amorphous InGaZnO4 (cooled at 270 K/ps), O atom (bonded to 1 In, 1 Ga and 1 Zn; 2.57 Å from the defect) at an O vacancy holding one H (charge -1; as H on metal; the missing O was bonded to 2 In and 2 Zn; nearest metals Zn at 1.7 Å, Zn at 1.9 Å, In at 2.7 Å, In at 2.7 Å and Ga at 3.2 Å) / r2SCAN meta-GGA (remark: not checked against measurements; a learned potential made the glass; metals trap two of the electrons, and in HSE06 such forms are almost never as stable as charge +1; includes a lasting rearrangement of the glass; without the cell's charged background, about 0.2 eV higher per unit of positive charge; with the core hole its sign may differ) / O 1s BE shift (initial state only) vs. mean O BE of the defect-free film: 0.01 eV / initial-state chemical shift of the O 1s XPS binding energy from the same atom's defect-free value: 0.18 eV